* cubic PdTe2 (No. 205): vdW-DF-cx calculated HOMO-LUMO gap 0.000 eV
* triclinic InGa3GeO8 (No. 1), neutral oxygen monovacancy (V_O) (site 2 of 8), 26-atom cell, from the pure elements: LAK (remark: doubtful: it includes the strain energy of another functional's geometry) defect formation energy 4.55 eV
* monoclinic ordered W0.4Mo0.6 (No. 12), (100) facet, 12.8 Å film: PET-OMat-S (machine-learned potential) surface energy 2.98 J m⁻²
* K2Au3, (100) film, about 7 Å thick: r²SCAN+D4 (remark: doubtful) D(E) averaged from about 0.2 eV below to about 0.2 eV above EF 0.351 states/eV per atom